C6H5N3OS (P21), under 6 GPa; HSE06+D3(BJ) (remark: doubtful); effective mass of electrons 6.28 m₀